Computed values

Q: What does HSE06 give for Al4P3Sb [R3m] (+2.4% uniaxial strain along [0001])?
A: The calculated smallest direct gap is 1.315 eV.

Q: What does CAM-B3LYP give for gallium indium arsenide (Ga2InAs3) [P3m1, No. 156]?
A: The calculated smallest direct gap is 2.995 eV.